Computed values

Task: estimate the r²SCAN result for C15 CaPd2 [Fd-3m].
Answer: lowest q = 0 optical phonon frequency ν_opt (minus sign if imaginary) 67.44 cm-1

Task: estimate the PET-OMat-S (machine-learned potential) result for CoNi7Si4 [P-3m1].
Answer: lowest q = 0 optical phonon frequency ν_opt (minus sign if imaginary) 78.92 cm-1

Task: estimate the rigid-ion Morse (force field) result for SnGe2SiO8 [Imm2].
Answer: lowest q = 0 optical phonon frequency ν_opt (minus sign if imaginary) 117.7 cm-1

Task: estimate the PBEsol result for ordered ZnSn0.5Ge0.5O3 [R3].
Answer: lowest q = 0 optical phonon frequency ν_opt (minus sign if imaginary) 118.8 cm-1

Q: What does MACE-MPA-0 (machine-learned potential) give for MnGe3S2Se2 [Imm2]?
A: The lowest q = 0 optical phonon frequency ν_opt (minus sign if imaginary) is -131.6 cm-1.

Q: What does MACE-MPA-0 (machine-learned potential) give for PbGeSSe [R3m]?
A: The lowest q = 0 optical phonon frequency ν_opt (minus sign if imaginary) is 55.09 cm-1.

Q: What does PBE give for Sn5C3 [P-43m]?
A: The lowest q = 0 optical phonon frequency ν_opt (minus sign if imaginary) is 69.63 cm-1.

Task: estimate the SevenNet-0+D3(BJ) (machine-learned potential) result for H12CuSiN2O6 [P-1].
Answer: lowest q = 0 optical phonon frequency ν_opt (minus sign if imaginary) 112.1 cm-1

Task: estimate the PBEsol result for ZrCo3B2 [P6/mmm] (+1% uniaxial strain along [11-20]).
Answer: lowest q = 0 optical phonon frequency ν_opt (minus sign if imaginary) 152.1 cm-1

Task: estimate the LDA result for rutile NiF2 ((001)-plane biaxial strain: +2%) (remark: doubtful).
Answer: lowest q = 0 optical phonon frequency ν_opt (minus sign if imaginary) 121.9 cm-1

Task: estimate the MACE-MPA-0 (machine-learned potential) result for Pb3Hf2SnO9 [P3m1].
Answer: lowest q = 0 optical phonon frequency ν_opt (minus sign if imaginary) 22.22 cm-1

Task: estimate the PBE+D3(BJ) result for ordered GaTe0.5Se0.5 [P-6m2].
Answer: lowest q = 0 optical phonon frequency ν_opt (minus sign if imaginary) 18.96 cm-1

Q: What does LDA give for CuS [P4_2/mmc] (under 5 GPa pressure)?
A: The lowest q = 0 optical phonon frequency ν_opt (minus sign if imaginary) is 127.8 cm-1.

Q: What does EAM (force field) give for CoCuAl2 [P4/mmm]?
A: The lowest q = 0 optical phonon frequency ν_opt (minus sign if imaginary) is -53.94 cm-1.

Q: What does rev-vdW-DF2 give for InGaSe2 [R3m] (+1.5% uniaxial strain along [1-100])?
A: The lowest q = 0 optical phonon frequency ν_opt (minus sign if imaginary) is 44.36 cm-1.

Q: What does PET-OMAD-S (machine-learned potential) give for ordered Cd0.5Hg0.5S [P3m1] (biaxially strained by -3.6% in the (10-10) plane, cell otherwise fixed)?
A: The lowest q = 0 optical phonon frequency ν_opt (minus sign if imaginary) is 15.47 cm-1.